First-principles data

## Mo2Ru (space group I4/mmm)
r²SCAN results
bulk modulus: 274 GPa